DFT results

ordered Zr0.5Hf0.5O2 [No. 11], (010) surface, 6.9 Å thick film by GGA-PBEsol => average nearest-neighbor distance 1.975 Å, slab thickness d between the centres of the outermost atoms 6.279 Å, smallest interatomic separation 1.939 Å